C-for-Si substitution in the near-interface region of the SiO2/4H-SiC(11-20) stack, at a depth of 2.1 Å in amorphous SiO2 from interface 2, 4-fold coordinated by O by r2SCAN (remark: one site in one model; the same calculation in HSE06 missed its lab check) -> transition level above valence band of 4H-SiC (+1/0) 0.70 eV